HSE06@PBE predicts that NaCl-type caesium chloride (at 3 GPa) has a calculated minimum vertical band gap of 6.440 eV. In the lab, CsCl (CsCl type, Pm-3m) at ambient pressure shows a band gap of 8.3 eV (mostly low-temperature values).

GW (G0W0 from PBE) gives Ca₂AsCl (P3m1) (+3% biaxial strain in the (0001) plane, other dimensions held) a calculated minimum vertical band gap of 2.668 eV.

GGA-PBE gives Mg₃ZnO₄ (magnesium zinc oxide) (P4/mmm) (-4.5% uniaxial strain along [001]) a calculated minimum vertical band gap of 4.197 eV.

LAK gives Zn₄Si₃GeN₈ (P1) a calculated minimum vertical band gap of 4.033 eV.